1. grain-boundary diffusion of Cl along the Σ11 (113)[1-10] symmetric tilt boundary of fcc Ir: r²SCAN (remark: this method missed its lab check) migration energy of the substitutional chlorine–iridium vacancy complex along [1-10] 2.40 eV, migration energy of the substitutional chlorine–iridium vacancy complex along [33-2] 3.24 eV